Calculated properties

Compound	Case	Theory	Remark	Result
amorphous InGaZnO4	O atom (neighbours Zn at 1.95 Å (which has 4 O), Zn at 1.99 Å (5 O), Zn at 2.07 Å (4 O), In at 2.08 Å (5 O)), defect-free, quenched sample 5, 1 eV broadening, energy scale calibrated to ZnO's measured peak	r2SCAN with half a core hole	not checked against measurements; a learned potential made the glass	peak cross-section of the O K-edge absorption (1st of 3 peaks) 1.05 Mb; peak cross-section of the O K-edge absorption (2nd of 3 peaks) 1.02 Mb; peak cross-section of the O K-edge absorption (3rd of 3 peaks) 0.69 Mb
α-cristobalite SiO2(101) with 4.9 single silanols per nm²	etch step (*O)3Si(NH2) + H2O(g) → (*O)2Si(NH2)(OH) + *OH (H2O breaking the Si-O back bond), 1.63 nm² cell	r2SCAN+rVV10	not checked against measurements	adsorption energy before reaction (negative if bound) -0.60 eV; reaction energy (from the separated reactants to the product) 0.48 eV; reaction energy (from the separated reactants to the product, at the best site found) -0.19 eV